Simulation summary

1. monoclinic InSbS (C2/m), 2D form, 2-layer: HSE06+D3 theoretical direct band gap 2.246 eV
2. orthorhombic Ga4InAsSb4 (Imm2): HISS+SOC theoretical direct band gap 0.743 eV
3. tetragonal Al2AsBi (I-42d): r2SCAN theoretical direct band gap 1.149 eV
4. rhombohedral GeBi2S2Te2 (R3m): HSE06 theoretical direct band gap 1.219 eV
5. orthorhombic zinc telluride (ZnTe) (Pmmn), (010)-oriented surface, t_film = 13.2 Å: PBEsol theoretical direct band gap 1.554 eV [expt.: bulk ZnTe (F-43m): band gap = 2.3 eV (300 K)]
6. Cu2HgGeSTe3 (Cm), (010) surface, 4.2 Å film: HSE06 theoretical direct band gap 1.819 eV
7. monoclinic IrSbP (P2_1/c): LDA theoretical direct band gap 0.936 eV
8. Li2TeF6 (P-31m), (11-20) surface, 10.1 Å film: HSEsol theoretical direct band gap 6.017 eV
9. trigonal diarsenic triselenide (As2Se3) (P-3m1), 2D form, 2-layer: evGW0@PBEsol theoretical direct band gap 1.155 eV [expt.: bulk As2Se3 (phase not stated): smallest direct gap = 2.0 eV (single crystal, 300 K, optical absorption)]
10. 4H-carborundum (10-10) surface (P6_3mc), 8.0-Å-thick slab passivated with hydrogen: PBEsol theoretical direct band gap 2.631 eV [expt.: bulk SiC (cubic, F-43m): smallest direct gap = 6.0 eV (300 K)]
11. monoclinic BiScS3 (100) surface (P2_1/m), t_film = 6.1 Å: HISS+SOC theoretical direct band gap 2.014 eV
12. MgLuAlO4 (R3m): r2SCAN+D3(BJ) theoretical direct band gap 4.397 eV
13. CdSnSb2 (I-42d): HISS+SOC theoretical direct band gap 0.149 eV
14. hexagonal Na3Ba3PBi2 (P-62m): HISS theoretical direct band gap 1.195 eV, hole effective mass (harmonic mean over directions) 0.260 mₑ
15. Rb2TeO2F4, (110) film, about 10 Å thick ({10-10} on the underlying hexagonal axes), with K for the outermost Rb: r2SCAN theoretical direct band gap 3.988 eV
16. rhombohedral SnCdCl6 (11-20) surface (R-3), t_film = 9.4 Å: HSE06 theoretical direct band gap 2.534 eV
17. hexagonal MoZnN2 (P6_3/mmc): HISS theoretical direct band gap 2.698 eV, hole effective mass (harmonic mean over directions) 0.697 mₑ
18. SiSn (Pmna), (100) surface, 6.3 Å film, hydrogen-capped: HSEsol+SOC theoretical direct band gap 1.594 eV
19. monoclinic ZrHfSe2Te2 (Pm), 2D form, 4-layer: r2SCAN (remark: doubtful: the gap is so narrow that the bands may be crossed or inverted) theoretical direct band gap 0.109 eV
20. trigonal ordered InTe0.5Se0.5 (P-3m1), 2D form, 2-layer: HSE06+D3 theoretical direct band gap 1.622 eV, hole effective mass (harmonic mean over directions) 1.770 mₑ
21. Ga3PAs2, (010) film, about 10 Å thick ({10-10} on the underlying hexagonal axes), with Sb for the outermost As: PBEsol (remark: doubtful: the gap is so narrow that the bands may be crossed or inverted) theoretical direct band gap 0.297 eV
22. CsRbSb2S4 (C2), (100) surface, 7.9 Å film: HSEsol theoretical direct band gap 2.760 eV
23. monoclinic bismuth oxyselenide (Bi2O2Se) (C2/c), (001)-oriented surface, t_film = 11.5 Å: GW (G0W0@PBEsol) theoretical direct band gap 3.001 eV
24. Rb2MgCl2Br2 (I4/mmm), (100) surface, 12.5 Å film: HSEsol theoretical direct band gap 4.992 eV